Computed values

DFT-PBEsol run on orthorhombic gold copper antimonide (AuCuSb) in Pmm2, (010) face, 14.7 Å film finished: electronic DOS in a window of about ±0.2 eV centered on the Fermi energy = 0.339 states/eV per atom
DFT-PBEsol run on monoclinic AsNbP in C2/m, (100) face, 7.9 Å film finished: electronic DOS in a window of about ±0.2 eV centered on the Fermi energy = 0.419 states/eV per atom
DFT-PBE run on tetragonal intermetallic MoNi in P4/nmm, (100) face, 11.0 Å film finished: electronic DOS in a window of about ±0.2 eV centered on the Fermi energy = 0.983 states/eV per atom
DFT-PBEsol run on hexagonal intermetallic AgCuAl₂ in P6̄m2, (112̄0) face, 5.7 Å film (remark: doubtful) finished: electronic DOS in a window of about ±0.2 eV centered on the Fermi energy = 0.366 states/eV per atom
PW91 run on rhombohedral platinum cobalt oxide (PtCoO₂) in R3̄m, (112̄0) face, 5.6 Å film finished: electronic DOS in a window of about ±0.2 eV centered on the Fermi energy = 0.636 states/eV per atom
vdW-DF-cx run on monoclinic intermetallic Pt₂Ni₃ in C2/m, (001) face, 12.6 Å film finished: electronic DOS in a window of about ±0.2 eV centered on the Fermi energy = 1.611 states/eV per atom, DOS spin polarization near E_F = -64.91 %, largest on-site spin moment = 0.831 μB
DFT-PBEsol run on CaBe2Ge2-type As₂LaNi₂, (100) face, 8.4 Å film finished: electronic DOS in a window of about ±0.2 eV centered on the Fermi energy = 0.667 states/eV per atom
DFT-PBE run on cubic intermetallic TaCo₂Ag in Fm3̄m, (110) face, 6.4 Å film finished: electronic DOS in a window of about ±0.2 eV centered on the Fermi energy = 0.895 states/eV per atom
DFT-r2SCAN run on omega-Zr in P6/mmm, (0001) face, 11.4 Å film finished: electronic DOS in a window of about ±0.2 eV centered on the Fermi energy = 1.003 states/eV per atom
r2SCAN+D3(BJ) run on rhombohedral strontium nitride (Sr₂N) in R3̄m finished: electronic DOS in a window of about ±0.2 eV centered on the Fermi energy = 0.288 states/eV per atom, mean magnitude of the group velocity on the Fermi surface = 5.124 10⁵ m/s
DFT-PBEsol run on Ta2VC3 in I4/mmm, (110) surface, 4.4 Å film (remark: doubtful: the k-mesh, or the interpolation on it, may be too coarse) finished: electronic DOS in a window of about ±0.2 eV centered on the Fermi energy = 0.450 states/eV per atom
DFT-PBE run on NbW2 in I4/mmm finished: electronic DOS in a window of about ±0.2 eV centered on the Fermi energy = 0.395 states/eV per atom, mean magnitude of the group velocity on the Fermi surface = 7.984 10⁵ m/s
DFT-r2SCAN run on orthorhombic hafnium platinum silicide (HfPtSi₂) in Pmn2₁, (010) face, 17.1 Å film finished: electronic DOS in a window of about ±0.2 eV centered on the Fermi energy = 0.311 states/eV per atom
DFT-PBEsol run on lacunar spinel GaSe₈Ta₄, (001) face, 15.5 Å film finished: electronic DOS in a window of about ±0.2 eV centered on the Fermi energy = 0.373 states/eV per atom
DFT-PBEsol run on L12 Ir₃V, (111) face, 6.6 Å film finished: electronic DOS in a window of about ±0.2 eV centered on the Fermi energy = 1.013 states/eV per atom
r2SCAN+SOC run on orthorhombic ordered Cd₀.₅Zn₀.₅Sb₂ in F222 (remark: doubtful) finished: electronic DOS in a window of about ±0.2 eV centered on the Fermi energy = 0.022 states/eV per atom